Compound	Space group	Theory	Remark	Highest zone-center phonon [cm⁻¹]
Ca3NF3	P21/m	PBEsol	without LO-TO splitting	499
Mg3Se2Te	Imm2	AM05	without LO-TO splitting	287